| Formula | Symmetry | Method | Result |
|---|---|---|---|
| MgZn2Sn3O6 | Fmm2 | r2SCAN | mean distance from Zn to its 4 nearest neighbours 2.080 Å |
| Zn2Sn2P3Sb | C2 | HSE06 | mean distance from Zn to its 4 nearest neighbours 2.467 Å |
| Cd3Zn2S2Te3 | Imm2, #44 | HSE06 | mean distance from Zn to its 4 nearest neighbours 2.584 Å |
| CdZn3SeS2Te | Cm, #8 | HSE06 | mean distance from Zn to its 4 nearest neighbours 2.482 Å; mean distance from Cd to its 4 nearest neighbours 2.593 Å |
| CdZnBe2Se4 | Pm, #6 | r2SCAN | mean distance from Zn to its 4 nearest neighbours 2.451 Å; mean distance from Cd to its 4 nearest neighbours 2.611 Å |
| Zn2BeTe3 | Cc, #9 | PBEsol | mean distance from Zn to its 4 nearest neighbours 2.620 Å |
| Cd2ZnSe3 | Cc | HSE06 | mean distance from Zn to its 4 nearest neighbours 2.482 Å |
| Cd3ZnSr2Ge2Si2 | C2, #5 | r2SCAN | mean distance from Zn to its 4 nearest neighbours 2.634 Å; mean distance from Cd to its 4 nearest neighbours 2.743 Å |
| ordered ZnSe0.75Te0.25 | Cm, #8 | HSE06 | mean distance from Zn to its 4 nearest neighbours 2.520 Å |
| Zn3MgHg2S4Se2 | Pm, #6 | HSE06 | mean distance from Zn to its 4 nearest neighbours 2.420 Å; mean distance from Mg to its 4 nearest neighbours 2.466 Å |
| ordered Zn0.25Cd0.75Se | Amm2, #38 | HSE06 | mean distance from Zn to its 4 nearest neighbours 2.513 Å |
| Zn4SSe2Te | Cm | HSE06 | mean distance from Zn to its 4 nearest neighbours 2.490 Å |
| Zn4Mg2SSe2Te3 | Pm, #6 | r2SCAN | mean distance from Zn to its 4 nearest neighbours 2.551 Å; mean distance from Mg to its 4 nearest neighbours 2.643 Å |
| Zn3MgS3Se | Cm, #8 | r2SCAN | mean distance from Zn to its 4 nearest neighbours 2.372 Å |
| Cd2ZnBe3S4Se2 | P1, #1 | r2SCAN | mean distance from Zn to its 4 nearest neighbours 2.350 Å |
| ZnCd3SSe2Te | Cm | HSE06 | mean distance from Zn to its 4 nearest neighbours 2.510 Å; mean distance from Cd to its 4 nearest neighbours 2.675 Å |
| Cd2ZnGe3As6 | C2, #5 | r2SCAN | mean distance from Zn to its 4 nearest neighbours 2.452 Å; mean distance from Cd to its 4 nearest neighbours 2.595 Å |
| Cd3ZnMg2Se4Te2 | Cm, #8 | HSE06 | mean distance from Zn to its 4 nearest neighbours 2.586 Å; mean distance from Cd to its 4 nearest neighbours 2.688 Å |